First-principles data

Sr3Ni2WO9 (#164)
functional: PBE+U
largest atomic spin magnetic moment: 1.570 μB

Cd7S4Se3 (R3m)
functional: r2SCAN
cell volume per atom: 26.9 Å³ per atom

Li6ZnO4 (#137), (001) in-plane biaxial strain of +1%
functional: rigid-ion Morse (force field)
lowest optical phonon frequency at Γ (imaginary shown as negative): 150.2 1/cm

Al4N3P (#6)
functional: LDA
effective mass of electrons: 0.25 m0